formula	system	method	remark	distance from the projectile to its nearest atom (at 78 fs) [Å]	distance from the projectile to its nearest atom (at 121.3 fs) [Å]	distance from the projectile to its nearest atom (at 206.9 fs) [Å]	distance from the projectile to its nearest atom (at 331.8 fs) [Å]	distance from the projectile to its nearest atom (at 459 fs) [Å]	distance from the projectile to its nearest atom (at 542.7 fs) [Å]
bare Cu(111) surface	one impact of a neutral 25 eV Kr atom, incident perpendicular to a 0 K slab, targeted 0.1 Å from the uppermost Cu atom, undeflected path passing 0.10 Å from a top Cu atom and 1.36 Å from one 2.1 Å below the top, depths positive below and negative above the uppermost host atom	r2SCAN molecular dynamics	one trajectory, not a mean	2.71	2.91	3.48	3.21	3.20	4.51